When the (101) surface of Sc2HfRu3 (P4/mmm) (6.0 Å film) is calculated with r2SCAN, the work function is 3.55 eV.

When the (100) surface plane of K₂MgGeS₄ (C2) (thickness t = 10.6 Å) is calculated with HSE06, the mean distance to the nearest neighbour is 2.478 Å, the distance between the film's outermost nuclei is 9.398 Å and the shortest distance between two atoms is 2.139 Å.

We ran PBEsol on Ca₃SbBr₃ (Pm-3m) and found that its onset of strong absorption (10 per μm) is 2.056 eV, its reflectance at 589 nm is 23.90 %, its refractive index at 589 nm is 2.803, its extinction coefficient at 589 nm is 0.520, its refractive index at 193 nm is 1.895 and its extinction coefficient at 193 nm is 1.214.

We ran HSE06 on indium incorporated on the niobium sublattice in NbPd₂ (Immm) (1-in-9 replacement) (remark: doubtful: the cell isn't fully relaxed) and found that its density of states within about 0.4 eV of the Fermi level is 0.505 states/eV per atom.

When the (100) surface of FeCo4Ge (C2/m) (14.9 Å film) is calculated with HSE06 (remark: doubtful), the work function is 3.97 eV.

We ran MS1 on the (11-20) surface plane of Ba₂NH (P-3m1) (thickness t = 7.7 Å) and found that its electron affinity is 0.90 eV.

When chlorine incorporated on the sulfur sublattice in Ag₃VSSe₃ (R3m) (1-in-4 replacement) is calculated with PBEsol, the substitution energy is 0.22 eV.

We ran HSE06 on a (001) film of SrPd4Bi2 (about 11 Å thick (on the ordered crystal's own axes), with Sn for the outermost Bi) and found that its density of states within about 0.2 eV of the Fermi level is 0.407 states/eV per atom.

We ran MACE-MPA-0 (machine-learned potential) on In substituting for Mn in Heusler Co2MnGa (Fm-3m) (1 in 8) and found that its substitution energy is 1.25 eV.

We ran MACE-MPA-0 (machine-learned potential) on Mn₂Pd₆Ag (C2/m) (remark: not the ground state) and found that its volume is 15.6 Å³/atom.

When bromine incorporated on the selenium sublattice (next to 2 Cu and 2 Ge) in orthorhombic Cu₂GeSe₃ (Imm2) (1-in-15 replacement) is calculated with r2SCAN, the density of states within about 0.4 eV of the Fermi level is 0.262 states/eV per atom.

When a neutral vacant selenium site (site 2 of 3) in Ga₄Se₃Te₃ (Cm) (supercell size: 30 atoms) is calculated with r2SCAN0, the theoretical widest gap near the Fermi level is 2.441 eV and the theoretical gap between filled and empty levels is 2.441 eV.

We ran r2SCAN50 on CsRbAg2S6 (C2) and found that its theoretical band gap is 4.86 eV.

We ran LDA on chlorine incorporated on the carbon sublattice in MgHf₂C (R3m) (1-in-7 replacement) (remark: doubtful: it includes the strain energy of another functional's geometry) and found that its substitution energy is 1.04 eV.

When Co₂ZnAl₃ (P4/mmm) is calculated with optB86b-vdW (remark: doubtful: it includes the strain energy of another functional's geometry), the formation energy is -0.38 eV/atom.

When a neutral vacant barium site (12-fold site) in Ba₃Al₂Sn₃ (P2₁/m) (supercell size: 32 atoms) is calculated with N12, the net spin moment of the cell is 0.029 μB and the largest spin moment on one atom is 0.001 μB.